First-principles data

We ran r2SCAN+rVV10 on a (111̄)-oriented surface of Cu₂Al₂Te₃Se (C2, monoclinic) and found that its surface energy is 0.5 J m-2. When a (001)-oriented surface of NdNi₂Si₂ (I4/mmm, tetragonal) (spin polarization neglected) is calculated with DFT-PBEsol, the surface energy is 1.8 J m-2. We ran DFT-r2SCAN on a (110)-oriented surface of CaAgI₃ (C2/c, monoclinic) and found that its surface energy is 0.1 J m-2. When a (111̄)-oriented surface of Cs₂RbGaOS₂ (P2₁/c, monoclinic) is calculated with DFT-r2SCAN, the surface energy is 0.2 J m-2. We ran DFT-r2SCAN on a (101̄2)-oriented surface of MoCrC₂ (P6̄m2, hexagonal) (spin polarization neglected) and found that its surface energy is 3.4 J m-2. When the (100) surface of BaMg2BiSb (Pnma) is calculated with DFT-r2SCAN, the surface energy is 0.6 J m-2. When a (101̄1)-oriented surface of Cu₃AsS₃ (R3c, rhombohedral) is calculated with r2SCAN+rVV10 (remark: may be polar), the surface energy is 0.6 J m-2. When a (101̄)-oriented surface of In₄GaN₅ (P2₁, monoclinic) is calculated with r2SCAN+rVV10, the surface energy is 1.8 J m-2. We ran DFT-r2SCAN on a (100)-oriented surface of MgZn₇Se₈ (F4̄3m, cubic) and found that its surface energy is 0.6 J m-2. When the (2-11) surface of HgCd3Sb3As2P3 (P1) is calculated with DFT-r2SCAN (remark: may be polar), the surface energy is 0.5 J m-2. When a (110)-oriented surface of Ca₅Hg₆O₁₁ (Cmcm, orthorhombic) is calculated with DFT-r2SCAN, the surface energy is 0.7 J m-2. We ran DFT-r2SCAN on the (120) surface of TlGeTe2 (P21/c) and found that its surface energy is 0.1 J m-2. We ran DFT-r2SCAN on the (10-10) surface of ScGa3S6 (P-31c) and found that its surface energy is 0.4 J m-2. When the (201) surface of Zr5Si4 (P41212) is calculated with DFT-r2SCAN, the surface energy is 2.0 J m-2. When a (110)-oriented surface of Sr₆La₂Al₄O₁₅ (C2, monoclinic) is calculated with DFT-r2SCAN, the surface energy is 1.1 J m-2. We ran DFT-r2SCAN on a (112̄3)-oriented surface of Re₃B (R3̄c, rhombohedral) and found that its surface energy is 2.6 J m-2.